First-principles data

* PbGe2F6 (C2/m), neutral interstitial Pb, 36-atom host supercell, chemical potentials taken from the elemental phases: LAK (remark: doubtful: it includes the strain energy of another functional's geometry) formation energy E_f 3.6 eV
* Sc5SbTe5 (P-1), neutral Te-on-Sc antisite (site 2 of 3), 33-atom cell, from the pure elements: MACE-MPA-0 (machine-learned potential) formation energy E_f 2.8 eV
* In7P3As4 (Imm2), neutral As on the In site (site 2 of 4), 28-atom host supercell, chemical potentials taken from the elemental phases: LDA (remark: doubtful: it includes the strain energy of another functional's geometry) formation energy E_f 1.7 eV
* TiMoAlC (P6_3mc), neutral Mo vacancy, 32-atom host supercell, chemical potentials taken from the elemental phases: optB88-vdW (remark: doubtful: it includes the strain energy of another functional's geometry) formation energy E_f 3.2 eV
* Pt3TeSSe4 (P3m1), neutral S vacancy, 36-atom cell, from the pure elements: PET-OMAD-S (machine-learned potential) (remark: doubtful: it includes the strain energy of another functional's geometry) formation energy E_f 1.5 eV
* Fe3Ni (R-3m), neutral Fe vacancy, 32-atom cell, Ni-rich: MACE-MPA-0 (machine-learned potential) formation energy E_f 1.8 eV
* Cs2PdI2Br4 (I4/mmm), neutral I on the Br site, 36-atom host supercell, chemical potentials taken from the elemental phases: r2SCAN+D3(BJ)-ATM (remark: doubtful: it includes the strain energy of another functional's geometry) formation energy E_f 0.4 eV
* PdAu (Pmma), neutral Pd vacancy, 32-atom cell, Au-rich growth conditions: PBEsol formation energy E_f 0.9 eV
* MgGa3 (Pm-3m), neutral Mg vacancy, 32-atom cell, Ga-rich growth conditions: MACE-MPA-0 (machine-learned potential) formation energy E_f 0.1 eV
* Nb6RuAu (Pm-3), neutral Au on the Ru site, 32-atom host supercell, chemical potentials taken from the elemental phases: PBEsol formation energy E_f 0.3 eV
* Ti5WRu4 (P4/mmm), neutral Ti on the W site, 40-atom host supercell, chemical potentials taken from the elemental phases: HSE06 (remark: doubtful: it includes the strain energy of another functional's geometry) formation energy E_f -0.2 eV
* ScHCl (R-3m), neutral Cl vacancy, 24-atom host supercell, chemical potentials taken from the elemental phases: HSE06+D3(BJ) (remark: doubtful: it includes the strain energy of another functional's geometry) formation energy E_f 4.7 eV
* ordered Sr0.5Ca0.5Y2S4 (R3m), neutral S vacancy (next to 1 Sr and 3 Y), 28-atom host supercell, chemical potentials taken from the elemental phases: r²SCAN formation energy E_f 5.2 eV
* Ti4NbAl11 (P4mm), neutral Ti vacancy (site 4 of 4), 64-atom host supercell, chemical potentials taken from the elemental phases: optB88-vdW (remark: doubtful: it includes the strain energy of another functional's geometry) formation energy E_f 1.7 eV
* K3PdH5 (P4/mbm), neutral Pd vacancy, 36-atom cell, from the pure elements: MACE-MPA-0+D3(BJ) (machine-learned potential) formation energy E_f 2.0 eV
* gunningite (H2ZnSO5), neutral Zn on the S site, 36-atom host supercell, chemical potentials taken from the elemental phases: r²SCAN formation energy E_f 9.0 eV
* Hf6O (R-3), neutral O vacancy, 28-atom cell, O-rich growth conditions: PBEsol formation energy E_f 6.0 eV
* Ti10Ga3As3 (P-62m), neutral Ti vacancy (next to 3 As, 3 Ga and 2 Ti), 48-atom host supercell, chemical potentials taken from the elemental phases: PET-OMat-S (machine-learned potential) formation energy E_f 2.0 eV
* ZrNbB2 (Amm2), neutral Nb-on-Zr antisite, 28-atom cell, from the pure elements: r²SCAN formation energy E_f -0.1 eV
* VTa4NbC6 (P3m1), neutral Ta vacancy (site 1 of 4), 48-atom host supercell, chemical potentials taken from the elemental phases: LDA (remark: doubtful: it includes the strain energy of another functional's geometry) formation energy E_f 5.5 eV
* Sr2Pt4Ga3Bi (C222), neutral Sr vacancy, 30-atom host supercell, chemical potentials taken from the elemental phases: MS-PBEl (remark: doubtful: it includes the strain energy of another functional's geometry) formation energy E_f 3.6 eV
* V2AlN (P6_3/mmc), neutral Al vacancy, 32-atom host supercell, chemical potentials taken from the elemental phases: PBEsol formation energy E_f 2.5 eV
* B2 YAl, neutral Al vacancy, 32-atom cell, Al-rich growth conditions: r²SCAN formation energy E_f 1.2 eV
* YFe3Ni2 (P6/mmm), neutral Y vacancy, 36-atom host supercell, chemical potentials taken from the elemental phases: SevenNet-0 (machine-learned potential) formation energy E_f 3.7 eV
* ordered In0.25Ga0.75P0.75As0.25 (Cm), neutral P on the Ga site (site 1 of 4), 32-atom host supercell, chemical potentials taken from the elemental phases: LDA (remark: doubtful: it includes the strain energy of another functional's geometry) formation energy E_f 2.5 eV
* Ti4MoC4N (R-3m), neutral interstitial N, 40-atom host supercell, chemical potentials taken from the elemental phases: r²SCAN formation energy E_f 3.9 eV
* La2Pt4GeSi3 (P-4m2), neutral Si vacancy (5-fold site), 30-atom cell, from the pure elements: PET-OMAD-S (machine-learned potential) formation energy E_f 2.4 eV
* InGa3Al2As6 (Pm), neutral As vacancy (site 2 of 6), 48-atom host supercell, chemical potentials taken from the elemental phases: PBEsol (remark: doubtful) formation energy E_f 3.7 eV
* TiTaSn4 (I4/mcm), neutral Sn interstitial, 24-atom cell, from the pure elements: LDA (remark: doubtful: it includes the strain energy of another functional's geometry) formation energy E_f 1.2 eV
* PbSi2C3 (P3m1), neutral Si vacancy (site 1 of 4), 36-atom cell, from the pure elements: r²SCAN formation energy E_f 2.9 eV
* Hf2MoGa5 (I4/mmm), neutral Ga-on-Hf antisite, 32-atom cell, from the pure elements: PET-OMat-S (machine-learned potential) formation energy E_f 1.7 eV
* SbP5 (Cm), neutral P vacancy (site 2 of 5), 60-atom cell, Sb-rich growth conditions: LDA (remark: doubtful: it includes the strain energy of another functional's geometry) formation energy E_f 1.3 eV